First-principles data

* trigonal TaNbC [No. 156]: anisotropic Eliashberg theory in r2SCAN Tc within anisotropic Migdal-Eliashberg theory at the r2SCAN level 0.0 K